DFT results

ωB97M-V/SMD//B3LYP-D4 with 12 explicit outer waters gives the neutral complex [Mo(C2H3O2)(OH)3(H2O)2] in water (octahedral, triplet, ligand bound by 1 carboxyl O; ligand, in any protonation state: acetate) a total charge on the outer waters from IAO population analysis of 0.02 e.

HSE06 predicts that the Ni_{Si} defect in sinoite (Si2N2O) (charge +1, spin 5/2, about C1 symmetry, nucleus: Si with 1 O at 1.61 Å and 3 N at 1.71 to 1.74 Å, 3.09 Å from the atom with the most spin, mean of 2 alike) (remark: the isotropic part lacks core polarization) has an eigenvalue of A(²⁹Si) closest to zero of 4.65 MHz, a median-magnitude eigenvalue of A(²⁹Si) of 5.19 MHz and a largest-magnitude principal value of the ²⁹Si hyperfine tensor of 5.59 MHz.

r2SCAN predicts that a Zn atom (bonded to 3 O; to 4 O without the defect; 2.40 Å from the defect) at an O vacancy with one H 3.8 Å away (charge -1; as H on metal; the missing O was bonded to 2 Ga and 1 Zn; the metals nearest to the vacant site are Zn at 1.7 Å, Ga at 1.8 Å, Zn at 2.1 Å, Zn at 2.4 Å and Zn at 2.8 Å) in amorphous Ga-Zn oxide (Ga:Zn = 1:2) (remark: such values missed their lab check; a learned potential made the glass; metals trap two of the electrons, and in HSE06 such forms are almost never as stable as charge +1) has a ⁶⁷Zn quadrupole coupling constant (C_Q) of 46.5 MHz and an EFG asymmetry parameter η of 0.60.

r²SCAN+rVV10 predicts that the band of the bend of NH bonded to two Si (mixed with the antisymmetric Si-N stretch of NH bonded to two Si; the lower in wavenumber of 2 such; one mode per cell) at the reacting site after the step Ru(dmbd)(CO)3 → Ru(dmbd)(CO)2* + CO (dmbd = 2,3-dimethylbutadiene) on (0001)-oriented β-Si3N4 with 6.0 NH2 and 6.0 NH surface species per nm² (cell covering 1.5 square nanometres) (remark: the product may have lower forms) has a contrib. of named motion to band of 71 %.